Computed values

According to HSE06 (partly with r2SCAN force constants) + T-matrix and Boltzmann transport, As on Zn's site in ZnTe (space group F-43m) (charge +1, no free-carrier scattering) (remark: the same calculation in r2SCAN missed its lab check on dopants that give free carriers; the defect's scattering is probably a little low; from a small supercell, whose images affect the defect strongly) has a lattice contribution to the thermal conductivity at room temperature with 1 × 10¹⁷ defects per cm³ of 17.9 W/(m K), a 300 K lattice thermal conductivity at a defect density of 1E18 cm-3 of 17.3 W/(m K), a phonon thermal conductivity at room temperature and a defect density of 1 × 10¹⁹ cm⁻³ of 14.2 W/(m K), a lattice thermal conductivity (LTC) with 1 × 10^20 defects/cm^3 at room temperature of 8.18 W/(m K) and a lattice thermal conductivity at room temperature for a defect concentration of 1 × 10²¹ cm⁻³ of 3.17 W/(m K).
At the PBEsol (partly with r2SCAN force constants) + T-matrix and Boltzmann transport level, Cl replacing O in α-Ga2O3 (space group R-3c) (charge +1, defect conc. 1E20 cm-3, w/o free-carrier scattering) (remark: the same calculation in r2SCAN missed its lab check on dopants that give free carriers; the defect's scattering is probably a little low) shows a 300 K lattice thermal conductivity k_⊥c of 13.7 W/(m K) and a c-axis lattice thermal conductivity κ_L at room temperature of 14.2 W/(m K).
According to PBEsol (partly with r2SCAN force constants) + T-matrix and Boltzmann transport, a P interstitial in rock-salt MgO (charge -1, defect conc. 1E20 cm-3, w/o free-carrier scattering) (remark: the same calculation in r2SCAN missed its lab check on dopants that give free carriers; the defect's scattering is probably a little low) has a lattice thermal conductivity at room temperature with defect scattering from force-constant changes only (defect mass neglected) of 30.8 W/(m K).
According to r2SCAN + T-matrix and Boltzmann transport, interstitial Cu in monoclinic HfO2 (space group P21/c) (charge +1, no free-carrier scattering, 1e20 defects/cm³, axes a < b < c) (remark: this method missed its lab check on dopants that give free carriers; the defect's scattering is probably a little low; the host's anharmonic force constants fit less well than usual) has a κ_ph (∥ a, 300 K) of 11.5 W/(m K), a κ_L along b at room temperature of 12.7 W/(m K) and a lattice thermal conductivity κ_L along c* at room temperature of 9.80 W/(m K).
According to PBEsol (partly with r2SCAN force constants) + T-matrix and Boltzmann transport, a B interstitial in α-GaN (q = +1, without phonon-carrier scattering, orientational average) (remark: the same calculation in r2SCAN missed its lab check on dopants that give free carriers; the defect's scattering is probably a little low) has a lattice contribution to the thermal conductivity at room temperature with 1 × 10¹⁷ defects per cm³ of 224 W/(m K), a 300 K lattice thermal conductivity at a defect density of 1E18 cm-3 of 221 W/(m K), a phonon thermal conductivity at room temperature and a defect density of 1 × 10¹⁹ cm⁻³ of 194 W/(m K), a lattice thermal conductivity (LTC) with 1 × 10^20 defects/cm^3 at room temperature of 110 W/(m K) and a lattice thermal conductivity at room temperature for a defect concentration of 1 × 10²¹ cm⁻³ of 41.6 W/(m K).
At the PBEsol (partly with r2SCAN force constants) + T-matrix and Boltzmann transport level, Cr on Sn's site in rutile SnO2 (space group P42/mnm) (neutral, 2 unpaired electrons, 1e20 defects/cm³, averaged over directions) (remark: the same calculation in r2SCAN missed its lab check; leaves out scattering by the defect's spin or reorientation; sensitive to a small gap between the defect's levels) shows a LTC at room temperature with a 20 nm boundary MFP of 9.54 W/(m K), a LTC at room temperature with a 100 nm boundary MFP of 17.1 W/(m K) and a LTC at room temperature with a 1000 nm boundary MFP of 25.9 W/(m K).
At the r2SCAN + T-matrix and Boltzmann transport level, Co replacing Ge in zinc-blende Ge0.5Si0.5 (ordered structure, neutral charge state with 1 unpaired electron, defect concentration 1×10²⁰ cm⁻³) (remark: this method missed its lab check; leaves out scattering by the defect's spin or reorientation; rough, as its electronic state depends on the k-points; the real, disordered material conducts heat much less well) shows a κ_L (300 K, defect mass perturbation only) of 121 W/(m K) and a κ_lat at room temperature with the defect modeled as a pure force-constant perturbation of 32.4 W/(m K).
At the r2SCAN + T-matrix and Boltzmann transport level, Er replacing Si in 4H-SiC (4H structure, k site of the Si sublattice, defect charge +1, 2 unpaired spins, scattering by free electrons and holes omitted, mean over crystal directions) (remark: this method missed its lab check on dopants that give free carriers; the defect's scattering is probably a little low; leaves out scattering by the defect's spin or reorientation; rough, as its electronic state depends on the k-points; sensitive to a small gap between the defect's levels) shows a lattice contribution to the thermal conductivity at room temperature with 1 × 10¹⁷ defects per cm³ of 424 W/(m K), a 300 K lattice thermal conductivity at a defect density of 1E18 cm-3 of 395 W/(m K), a phonon thermal conductivity at room temperature and a defect density of 1 × 10¹⁹ cm⁻³ of 294 W/(m K) and a lattice thermal conductivity (LTC) with 1 × 10^20 defects/cm^3 at room temperature of 122 W/(m K).
At the HSE06 (partly with r2SCAN force constants) + T-matrix and Boltzmann transport level, Ag replacing Ga in GaInZnO4 (space group R3m) (modeled as ordered, uncharged defects at 1E20/cm³) (remark: the same calculation in r2SCAN missed its lab check; the real, disordered material conducts heat much less well) shows a 300 K lattice thermal conductivity k_⊥c of 21.7 W/(m K) and a c-axis lattice thermal conductivity κ_L at room temperature of 15.9 W/(m K).
According to HSE06 (partly with r2SCAN force constants) + T-matrix and Boltzmann transport, K replacing In in zinc-blende InP (off-centre K configuration, q = -2, n_def = 1 × 10^20 cm^-3, phonon–electron scattering omitted) (remark: the same calculation in r2SCAN missed its lab check on dopants that give free carriers; the defect's scattering is probably a little low) has a κ_lat at room temperature with the defect modeled as a pure force-constant perturbation of 17.7 W/(m K).
According to r2SCAN + T-matrix and Boltzmann transport, interstitial C in beta-Si3N4 (space group P63/m) (charge -2, no free-carrier scattering, 1e20 defects/cm³, averaged over directions) (remark: this method missed its lab check on dopants that give free carriers; the defect's scattering is probably a little low; this method makes the pure crystal's conductivity far too high) has a lattice thermal conductivity at room temperature with defect scattering from force-constant changes only (defect mass neglected) of 84.5 W/(m K).